crystal & symmetry & case & functional & remark & result \\
\hline
4-atom Au cluster on the bare m-HfO$_{2}$(-111) surface & - & unreacted with the surface & rev-vdW-DF2 & the same calculation in r2SCAN+rVV10 missed its lab check; the flat form isn't level & energy of the heaped or upright form less the flat-lying form 0.00 eV \\
aqueous [MoCl(OH)2(H2O)3] & - & octahedral, quartet & B3LYP-D4/C-PCM with 12 explicit outer waters & - & mean bond length from Mo to Cl 2.467 Å; mean bond length from Mo to hydroxide 2.067 Å; mean bond length from Mo to water 2.214 Å; number of hydrogen bonds donated to the outer waters 7; number of hydrogen bonds accepted from the outer waters 6 \\
Al-for-Hf substitution in a monoclinic HfO$_{2}$(010) stack with TiN(001) electrodes on both sides & - & 8.5 Å from the electrode's outer plane at interface 1, in the monoclinic HfO2, at a site bonded to 7 O, 9.4×10¹³ per cm² & LAK & one site in one model; not checked against measurements & formation energy at the electrode's Fermi level (against fcc Al and hcp Hf) 1.44 eV \\
hydroxylated α-Al2O3(0001), with 15.3 bridging OH per nm² & - & F atom (bonded to Hf; accepting an H bond from O; one of 3 alike) of intact adsorbed HfF4, coverage 0.73 per nm² & PBEsol ΔSCF on r2SCAN+rVV10 geometries & not checked against measurements & core-level F 1s binding-energy shift (relative to F bonded to Hf in gaseous HfF4) -4.35 eV \\
near-interfacial H_i defect in an a-HfO$_{2}$/a-In$_{2}$O$_{3}$ stack & - & 6.8 Å into the amorphous In2O3 from interface 2, bonded to 1 O at charge +1, bonded to 2 In at charge -1 & r²SCAN & one site in one model; shallow levels aren't counted & stable charge across the gap of amorphous In2O3 1 e \\
gas-phase dissociation BMe(OiPr) → B(OiPr) + CH3 & - & - & ωB97M-V//ωB97X-D3(BJ) & not checked against measurements & bond dissociation energy at 0 K 2.28 eV \\
the reaction CH2C(O)CHC(C)O* → CH2C(O)CHCC* + O* on Co(0001) & - & - & rev-vdW-DF2 & not checked against measurements & reaction energy (each species adsorbed separately) -0.54 eV \\
Si & - & Bi–N defect pair (Bi$_{Si}$–N$_{i}$), charge 0, atom: Bi with 4 Si at 2.62 to 2.83 Å, part of the defect & PBEsol ΔSCF on r2SCAN geometries & such values missed their lab check, which had only other elements; one k-point can split like atoms by about 0.3 eV; the frozen core may make Bi's shifts too large & core-level Bi 4f binding-energy shift (relative to Bi on Si's site at charge +1) -0.79 eV \\
Y1 Zn12 & I4/mmm & r2SCAN structure & r2SCAN + spin-orbit coupling & - & ballistic conductance per area (across the (001) plane) 0.589 ×10¹⁵ S/m²; ballistic conductance per area (across the (100) plane) 0.385 ×10¹⁵ S/m²; ballistic conductance per area (across the (110) plane) 0.405 ×10¹⁵ S/m²; ballistic conductance per area (across the (101) plane) 0.549 ×10¹⁵ S/m²; ballistic conductance per area (across the (111) plane) 0.522 ×10¹⁵ S/m² \\
zinc-blende AlAs & F-43m & C on Al's site, charge +1, no free-carrier scattering, 1e20 defects/cm³ & PBEsol (partly with r2SCAN force constants) + T-matrix and Boltzmann transport & the same calculation in r2SCAN missed its lab check on dopants that give free carriers; the defect's scattering is probably a little low & mean phonon-defect scattering rate (0.5 THz) 0.0082 ns⁻¹; mean phonon-defect scattering rate (1 THz) 0.22 ns⁻¹; mean phonon-defect scattering rate (1.5 THz) 2.2 ns⁻¹; mean phonon-defect scattering rate (2 THz) 21 ns⁻¹; mean phonon-defect scattering rate (3 THz) 110 ns⁻¹; mean phonon-defect scattering rate (4 THz) 100 ns⁻¹ \\
free-standing ZrO$_{2}$ slab (parent phase: polar orthorhombic Pca21, orientation: (111), cation layers: 3) & - & polar axis c, with 4 × (O replaced by 2 F) on each face per 46 Å² cell & r2SCAN on r2SCAN+rVV10 geometries & not checked against measurements; it may have no barrier to the lower form; only metastable & vacuum level at the polarization's positive face minus that at its negative face -0.52 eV \\
gas-phase silylation Si(CH3)3(N(CH3)2) + Si2H6 → CH3Si(CH3)2SiH3 + SiH3N(CH3)2 & - & - & ωB97M-V//ωB97X-D3(BJ) & not checked against measurements & reaction enthalpy at 298 K 16.5 kJ/mol; Gibbs energy of reaction at 100 °C and 1 bar 11.5 kJ/mol; Gibbs energy of reaction at 200 °C and 1 bar 10.1 kJ/mol; Gibbs energy of reaction at 300 °C and 1 bar 8.8 kJ/mol; Gibbs energy of reaction at 400 °C and 1 bar 7.5 kJ/mol \\
amorphous In2O3 & - & O atom (bonded to 4 In; 3.81 Å from the defect) at an O vacancy (charge +2; the missing O was bonded to 3 In; nearest metals In at 2.1 Å, In at 2.1 Å, In at 2.3 Å, In at 3.5 Å and In at 3.6 Å) & LAK on r2SCAN geometries & such values missed their lab check; a learned potential made the glass; includes a lasting rearrangement of the glass & quadrupole coupling C_Q of ¹⁷O 1.99 MHz \\
the reaction MoO(NH3)* → Mo(NH2)(OH)* on Mo/N-terminated β-Mo2N(001) & - & - & harmonic transition-state theory on r2SCAN+rVV10//rev-vdW-DF2 & the same calculation in rev-vdW-DF2 missed its lab check on barriers & log10 of the forward rate constant in s⁻¹ (200 °C) 1.6; log10 of the forward rate constant in s⁻¹ (300 °C) 3.5; log10 of the forward rate constant in s⁻¹ (400 °C) 4.9 \\
amorphous In-Ga mixed oxide with a molar In-to-Ga ratio of 3:1 & - & In atom (bonded to 6 O; 3.85 Å from the defect) at an O vacancy (charge +2; the missing O was bonded to 4 In and 1 Ga; nearest metals Ga at 2.2 Å, In at 2.2 Å, In at 2.4 Å, In at 2.5 Å and In at 2.6 Å) & LAK on r2SCAN geometries & such values missed their lab check, which had only other elements; a learned potential made the glass; includes a lasting rearrangement of the glass & quadrupole coupling C_Q of ¹¹⁵In -279 MHz \\
the reaction CH3CH(CH3)NCCH* → CH3C(CH3)NCCH* + H* on Co/Si-terminated CoSi(100) & - & - & rev-vdW-DF2 & not checked against measurements & reaction energy (each species adsorbed separately) 0.66 eV \\
the aqueous cleavage of the Si-Si bond of SiH3-SiH3 (a cluster model of silicon) by OH⁻ & - & 3 further explicit waters, etchant at 1 mol/L, associative path & ωB97M-V/C-PCM//B3LYP-D4 & this method missed its lab check & Gibbs energy of the reactant complex relative to the separated reactants (25 °C) 35.3 kJ/mol; Gibbs energy of the first transition state relative to the separated reactants (Si-O forms, 25 °C) 43.5 kJ/mol; Gibbs energy of the first intermediate relative to the separated reactants (adduct, 25 °C) 28.6 kJ/mol; Gibbs energy of the second transition state relative to the separated reactants (Si-Si breaks, 25 °C) 33.4 kJ/mol; Gibbs energy of the second intermediate relative to the separated reactants (with the bond broken and a new group on the center, 25 °C) 15.1 kJ/mol; Gibbs energy of the third transition state relative to the separated reactants (H transfer, 25 °C) 19.4 kJ/mol \\
dissociation of adsorbed CH$_{3}$CHCH into CH$_{2}$CHCH* and H* on Si-terminated CoSi$_{2}$(111) & - & - & optB88-vdW//rev-vdW-DF2 & not checked against measurements & reaction energy (each species adsorbed separately) 0.24 eV \\
gaseous SrI & - & name: strontium monoiodide & PBE0-D3(BJ)//ωB97X-D3(BJ) & not checked against measurements; the neutral has a lower form & vertical ionization energy 5.57 eV; adiabatic ionization energy 5.60 eV; adiabatic electron affinity 1.22 eV \\
the gas-phase reaction Zr(NEtMe)4 → Zr(NEtMe)3 + NEtMe & - & - & a collision-limit estimate on ωB97M(2)//PBE0-D3(BJ) & not checked against measurements & log10 of an upper bound on the high-pressure rate constant in s⁻¹ (200 °C) -20.8; log10 of an upper bound on the high-pressure rate constant in s⁻¹ (300 °C) -13.6; log10 of an upper bound on the high-pressure rate constant in s⁻¹ (400 °C) -8.5 \\
CHC-covered Si-terminated IrSi(011) (cell axes b < a < c) & - & 1.57 nm² cell & rev-vdW-DF2 & the surface itself rearranges; lies above a mixture of thinner and denser layers in rev-vdW-DF2 & work function (6.4 per nm²) 3.96 eV; mean Bader charge per adsorbate (6.4 per nm²) -0.84 e; work function (11.4 per nm²) 3.57 eV; mean Bader charge per adsorbate (11.4 per nm²) -0.85 e \\
A-type La$_{2}$O$_{3}$ & - & Cr dopant on a La site, in its lowest form at each charge & r²SCAN & the supercell may bias an open shell's anisotropy; not checked against measurements & lowest principal value of the elastic dipole (positive if it expands the crystal) (charge +1, Fermi level at the valence band top) -8.9 eV; middle principal value of the elastic dipole (positive if it expands the crystal) (charge +1, Fermi level at the valence band top) -8.8 eV; highest principal value of the elastic dipole (positive if it expands the crystal) (charge +1, Fermi level at the valence band top) 3.3 eV \\
wurtzite AlN alloyed with Sc at 45.8% of the cation sites & - & stress-free, one quasi-random Al26Sc22N48 cell & r²SCAN & - & longitudinal sound speed along c at open circuit 8.04 km/s \\
Cl-loss channel forming CCl$_{2}$CCl⁻ in DEA to gaseous C$_{2}$Cl$_{4}$ & - & parent molecule: tetrachloroethylene & B2GP-PLYP-D3(BJ)//ωB97X-D3(BJ) & not checked against measurements & thermochemical threshold energy at 0 K 1.21 eV \\